First-principles data

Formula; Case; Theory; Remark; W 4f7/2 core-level binding energy relative to E_F (calibrated against one experimental peak) [eV]; Tungsten 4f7/2 core-electron binding energy shift (ΔCEBE) from the same level in the substrate [eV]
adsorbate-free W(110); "surface W atom (bonded to 10 W, and to N of the adsorbate; 0.1 Å above the adsorbate-free surface's top heavy atom) beside intact adsorbed BuNH2, coverage 0.88 × 10¹⁴ cm⁻²"; RPBE ΔSCF on r2SCAN+rVV10 geometries; its lab check passed, but had no case like this; 31.31; -0.08